DFT results

transition-state theory on r²SCAN+rVV10 run on Ge(111):H (1 H per top Ge), etch step (*Ge)SiCl3 + H2O(g) → *GeH + SiCl3(OH)(g) (H2O breaking the last Si-Ge back bond), lateral cell size: 1.25 nm² (remark: this method missed its lab check on barriers) finished: log base 10 of the number of barrier crossings per second per open site from the gas at 25 °C and 1 Torr = -20.6, log base 10 of the number of barrier crossings per second per open site from the gas at 250 °C and 1 Torr = -10.9, log base 10 of the number of barrier crossings per second per open site from the gas at 600 °C and 1 Torr = -5.6, log10 of the rate constant in s⁻¹ for reaction from the adsorbed state at 25 °C = -15.4, log10 of the rate constant in s⁻¹ for reaction from the adsorbed state at 250 °C = -4.6
transition-state theory on rev-vdW-DF2//r²SCAN+rVV10 run on OH-terminated α-cristobalite SiO2(101) with 4.9 OH nm⁻² as single silanols, reaction Mg-O-H* + GaMe3 → Mg-O-GaMe2* + CH4 (next cycle's ligand exchange; following O-H* + MgCp2 → O-Mg(C5H5)* + CpH and then O-Mg(C5H5)* + H2O → O-Mg(OH)* + CpH; the grafted Mg is bonded to two O and one OH of the surface), computational cell spanning 1.63 nm^2 (remark: r2SCAN+rVV10 missed its lab check on barriers; a higher saddle may lie on the way; the starting surface has a lower form) finished: decadic logarithm of the rate of passage over the barrier (s⁻¹ per empty site) starting from gas at 1 Torr and 200 °C = -0.9, decadic logarithm of the rate of passage over the barrier (s⁻¹ per empty site) starting from gas at 1 Torr and 300 °C = -0.8, decadic logarithm of the rate of passage over the barrier (s⁻¹ per empty site) starting from gas at 1 Torr and 400 °C = -0.6, log10 of the rate constant (s⁻¹) for reaction from the adsorbed state at 100 °C = -1.8, log10 of the rate constant (s⁻¹) for reaction from the adsorbed state at 200 °C = 1.2, log10 of the rate constant (s⁻¹) for reaction from the adsorbed state at 300 °C = 3.2
transition-state theory on r²SCAN+rVV10 run on amorphous Si3N4 with 4.3 NH2 and 4.3 NH per nm², reaction NH2* + H2S → SH* + NH3 (surface group's replacement), computational cell spanning 1.16 nm^2 (remark: not checked against measurements; a higher saddle may lie on the way; its edge-sharing tetrahedra may be unusually reactive; one patch of a glass that a learned potential made) finished: decadic logarithm of the rate of passage over the barrier (s⁻¹ per empty site) starting from gas at 1 Torr and 100 °C = -6.4, decadic logarithm of the rate of passage over the barrier (s⁻¹ per empty site) starting from gas at 1 Torr and 200 °C = -4.7, decadic logarithm of the rate of passage over the barrier (s⁻¹ per empty site) starting from gas at 1 Torr and 300 °C = -3.6, decadic logarithm of the rate of passage over the barrier (s⁻¹ per empty site) starting from gas at 1 Torr and 400 °C = -2.8, log10 of the rate constant (s⁻¹) for reaction from the adsorbed state at 100 °C = -2.8, log10 of the rate constant (s⁻¹) for reaction from the adsorbed state at 200 °C = 0.2